Calculated properties

According to HSE, a Na(B) center in zinc blende boron monoarsenide (q = -2, Na displaced from the lattice site on relaxation, similar to a vacancy–interstitial complex) (remark: from a small supercell, whose images affect the defect strongly; rough, as a distortion around the defect is nearly unstable) has a Na–B stretching force constant for the 3 nearest B atoms among the neighbors of Na and of its initial site of 3.4 eV/Å², a Na–As stretching force constant for the 3 nearest As atoms among the neighbors of Na and of its initial site of 8.9 eV/Å², a Na–As stretching force constant for the 4th to 6th nearest As among the neighbors of Na and of its initial site of 2.7 eV/Å² and a stretching constant k(Na–As) for the 7th nearest As among atoms neighboring Na or its starting site of 0.1 eV/Å².